First-principles data

Within DFT (r2SCAN), the recoil ejection of O from the surface of initially bare TiN(100), with N replaced by 2 O at 8.4 per nm² (O recoil perpendicular to and away from the surface, site 0.21 Å below the outermost atom, 3 O–Ti surface bonds, cell area 0.71 nm², 0 K) is found to have a mean oxygen-titanium bond length to the surface before the kick of 2.00 angstrom, a Bader charge on the kicked O atom before the kick of -1.23 e and a mean Bader charge on the bonded Ti neighbors before the kick of 1.95 e.